First-principles data

| Formula | Space group | Method | Result |
|---|---|---|---|
| Ni4RhCu4 | I4/mmm | DFT (r2SCAN) | real dielectric function ε1(633 nm) -13; imaginary permittivity ε″ at 633 nm 17 |
| hexagonal BaVSe3 | - | hybrid DFT (HSE06) | calculated bandgap energy 0.0 eV |
| monoclinic La6CO2N3 | No. 12 | DFT (r2SCAN) | single-crystal elastic constant C44 69.3 GPa; single-crystal elastic constant C55 69.5 GPa; single-crystal elastic constant C66 65.0 GPa; single-crystal elastic constant C15 -4.8 GPa; single-crystal elastic constant C25 5.1 GPa; single-crystal elastic constant C35 0.1 GPa |
| cubic Nb3Ga2N | No. 213 | DFT (r2SCAN) | niobium electric field gradient (Vzz) 10.3 ×10²¹ V/m²; (Vxx − Vyy)/Vzz at the Nb site 0.63; magnitude of e²qQ/h at the Nb site 79.4 MHz; position of the highest-frequency peak in the niobium NQR spectrum 12.8 MHz; gallium electric field gradient (Vzz) -4.89 ×10²¹ V/m²; (Vxx − Vyy)/Vzz at the Ga site 0.00 |
| tetragonal Sc4Au5In | No. 123 | DFT (r2SCAN) | 5p orbital population per In atom (occupied states) 2.4; centroid of the occupied In 5p PDOS (EF = 0) -3.57 eV |
| hexagonal YSc6Zr2 | No. 187 | DFT (r2SCAN) | volume 26 A^3/atom |
| orthorhombic TaVW | No. 74 | DFT (r2SCAN) | single-crystal elastic constant C11 359 GPa; single-crystal elastic constant C12 168 GPa; single-crystal elastic constant C13 184 GPa; single-crystal elastic constant C22 428 GPa; single-crystal elastic constant C23 168 GPa; single-crystal elastic constant C33 369 GPa |
| hexagonal KPuO2 | No. 194 | DFT (r2SCAN) | Pu magnetic moment 4.40 μ_B; O magnetic moment -0.05 μ_B |
| α-Sn2P2O7 | - | r2SCAN shifted to the HSE06 gap | refractive index at 589 nm in a direction 21° from the a axis 1.85; refractive index (589 nm, 46° from c) 1.89; refractive index at 589 nm for light polarized along b 1.89 |
| monoclinic Tl4CrBr7 | No. 12 | r2SCAN+U+rVV10 | Cr magnetic moment 3.08 μ_B |
| tetragonal Cs4BiSbCl12 | No. 141 | hybrid DFT (HSE06) | calculated bandgap energy 1.3 eV |
| trigonal Mg2Hf4CN | No. 164 | DFT (r2SCAN) | calculated E_gap with SO coupling 0.00 eV |
| AgAl2 | Pmmn | DFT (r2SCAN) | unscreened plasma frequency 8.31 eV; rms Fermi velocity ⟨v_F²⟩^(1/2) 12.0 ×10⁵ m/s; bulk resistivity × electron mean free path 9.12 ×10⁻¹⁶ Ω m²; lowest Drude plasma frequency 7.67 eV; largest intraband plasma frequency 9.08 eV; ρλ product along the best axis 7.76 ×10⁻¹⁶ Ω m² |
| monoclinic C4H4N8O2 | No. 14 | r2SCAN+rVV10 | conduction-band effective mass at 3° from [101] 4.6 m₀; conduction-band effective mass at 4° from [10−1] 6.1 m₀; electron m* (∥ b) 11 m₀ |
| trigonal AcCr(PO4)2 | No. 147 | r2SCAN+U | shortest P–O bond length 1.53 Å; shortest Cr–O bond length 1.97 Å; shortest Ac–O bond length 2.76 Å |
| cubic HfPtZn2 | No. 216 | DFT (r2SCAN) | average Bader charge of Hf 1.66 e; average Bader charge of Pt -1.74 e; average Bader charge of Zn 0.04 e |